Simulation summary

TlGaSeTe (space group #187), -3% biaxial strain parallel to (0001) by r2SCAN+D3(BJ) (remark: doubtful) → energy relative to the unstrained cell 13.20 meV/atom
Ti2BiSb3 (space group Fmm2), +0.5% biaxial strain in the (001) plane by PET-OMAD-S (machine-learned potential) → energy relative to the unstrained cell 0.585 meV/atom, mean in-plane stress, positive in tension 0.886 GPa
V2Cr3 (space group #139), -1% biaxial strain parallel to (001) by PET-OMat-S (machine-learned potential) → energy relative to the unstrained cell 3.227 meV/atom, mean in-plane stress, positive in tension -4.314 GPa
Cs2AgBiCl6 double perovskite (space group Fm-3m), -2.25% biaxial strain in the (001) plane by SevenNet-0 (machine-learned potential) → energy relative to the unstrained cell 2.826 meV/atom, mean in-plane stress, positive in tension -0.720 GPa
CoAl6Ge2 (space group #174), ε_[11-20] = -4.5%, uniaxial by MACE-MPA-0 (machine-learned potential) → energy relative to the unstrained cell -1.350 meV/atom, uniaxial stress, positive in tension 0.140 GPa
W6Mo3Cr3C7N5 (space group #1), +1% biaxial strain parallel to (001) by MACE-MPA-0 (machine-learned potential) → energy relative to the unstrained cell 3.761 meV/atom, mean in-plane stress, positive in tension 6.028 GPa
FeCoB2 (space group #38), +1% biaxial strain parallel to (100) by PET-OMat-S (machine-learned potential) → energy relative to the unstrained cell 1.891 meV/atom, mean in-plane stress, positive in tension 3.755 GPa
SrGa2 (space group P6/mmm), +3% uniaxial strain along [1-100] by MACE-MPA-0 (machine-learned potential) → energy relative to the unstrained cell 6.225 meV/atom, uniaxial stress, positive in tension 2.464 GPa
Hf3Zr2VN6 (space group #156), +2% biaxial strain parallel to (0001) by MACE-MPA-0 (machine-learned potential) → energy relative to the unstrained cell 14.56 meV/atom, mean in-plane stress, positive in tension 10.14 GPa
V2Se3 (space group C2/m), -0.8% uniaxial strain along [010] by r2SCAN+D3(BJ) → energy relative to the unstrained cell 0.715 meV/atom, uniaxial stress, positive in tension -1.446 GPa
Pb5SnS5Se (space group #6), +2% strain along [100], no Poisson relaxation by MS-PBEl → energy relative to the unstrained cell 1.618 meV/atom, uniaxial stress, positive in tension 0.816 GPa
SrRu2O6 (space group #162), ε_biax = +1.5% in the (11-20) plane, all other strains zero by N12 → energy relative to the unstrained cell 3.344 meV/atom, mean in-plane stress, positive in tension 3.041 GPa
Sn5SiGe6 (space group #156), -3% biaxial strain parallel to (0001) by PET-OMAD-S (machine-learned potential) → energy relative to the unstrained cell 17.51 meV/atom, mean in-plane stress, positive in tension -3.520 GPa
In7AlSb8 (space group #38), ε_[010] = -1%, uniaxial by DFT (r2SCAN) → energy relative to the unstrained cell 0.692 meV/atom, uniaxial stress, positive in tension -0.648 GPa
MgPd4Ag4 (space group #139), +3% biaxial strain parallel to (110) by EAM (force field) → energy relative to the unstrained cell 6.736 meV/atom, mean in-plane stress, positive in tension 1.934 GPa
MgHg5SeTe5 (space group #156), ε_[1-100] = -1.5%, uniaxial by DFT (PBEsol) → energy relative to the unstrained cell 0.771 meV/atom, uniaxial stress, positive in tension -0.540 GPa
In3Al3P4As2 (space group #156), +1% biaxial strain parallel to (0001) by PET-OMat-S (machine-learned potential) → energy relative to the unstrained cell 2.099 meV/atom, mean in-plane stress, positive in tension 1.357 GPa
Ca2AuCu4As3 (space group #115), ε_biax = +2.4% in the (001) plane, all other strains zero by DFT (PBEsol) (remark: doubtful) → energy relative to the unstrained cell 10.72 meV/atom
In2Ga4Te5Se (space group #8), -1.5% biaxial strain parallel to (010) by rev-vdW-DF2 → energy relative to the unstrained cell 2.338 meV/atom, mean in-plane stress, positive in tension -0.762 GPa
Ag7Zn3 (space group #12), -3% biaxial strain parallel to (001) by PET-OMAD-S (machine-learned potential) → energy relative to the unstrained cell 9.182 meV/atom, mean in-plane stress, positive in tension -3.274 GPa
In5GaP4Sb2 (space group #8), +0.8% biaxial strain parallel to (001) by DFT (PBEsol) → energy relative to the unstrained cell 1.012 meV/atom, mean in-plane stress, positive in tension 0.760 GPa
BiSbO2Se (space group #65), -1.5% biaxial strain parallel to (001) by DFT (r2SCAN) → energy relative to the unstrained cell 5.144 meV/atom, mean in-plane stress, positive in tension -2.977 GPa
CsLaCdTe3 (space group #63), ε_[100] = +1.5%, uniaxial by DFT (PBEsol) → energy relative to the unstrained cell 0.945 meV/atom, uniaxial stress, positive in tension 0.553 GPa
Zn7Cu (space group #69), -3% biaxial strain parallel to (010) by hybrid DFT (HSE06) (remark: doubtful) → energy relative to the unstrained cell 9.029 meV/atom